Simulation summary

compound; system; method; remark; stable charge with the Fermi level at the VBM of orthorhombic Hf0.5Zr0.5O2 [e]; stable charge with the Fermi level at the CBM of orthorhombic Hf0.5Zr0.5O2 [e]
O vacancy with added H near the interface of orthorhombic Hf0.5Zr0.5O2(100) on amorphous SiO2; within orthorhombic-phase Hf0.5Zr0.5O2 at a distance of 3.0 Å from interface 1; TASK; "one site in one model; shallow levels aren't counted; the passivant doesn't stay bonded at the defect; a nearby site is lower; a lower state of another sort isn't counted; includes a wider rearrangement of the stack; its depth differs with its charge"; 3; -1
near-interface H interstitial in the o-Hf0.5Zr0.5O2(100)/a-Al2O3 stack; 3.5 Å from interface 1 in a-Al2O3, bonded to 1 O for q = +1 and to 2 Al for q = -1; DFT-r2SCAN; "one site in one model; shallow levels aren't counted; its depth differs with its charge"; 1; -1